Calculated properties

Compound, System, Functional, W-B distance (additional bond between the two reactants) [Å], W-B Mayer bond order (additional bond between the two reactants), F-B distance (additional bond between the two reactants) [Å], F-B Mayer bond order (additional bond between the two reactants), Total Hirshfeld charge on the first reactant's atoms [e]
reactant complex (RC) for the addition reaction WOF4 + BH3 → WH(BH2O)F4 in the gas phase, S = 0, ωB97X-V, 2.62, 0.23, 1.47, 0.73, 0.08